Simulation summary

Task: estimate the ωB97M-V/SMD//B3LYP-D4 result for the formation of SiH₃(NH₂) and Si(OH)₂(OSiH₃)(NHSiH₃) from H₂O and Si(OH)(OSiH₃)(NHSiH₃)₂ in aqueous solution (solutes in molecular (undissociated) form, 1 M in pure water, implicit solvation only) (remark: checked against only a few measurements).
Answer: Gibbs energy of reaction at 25 °C -36.0 kJ/mol and electronic energy of reaction -17.5 kJ/mol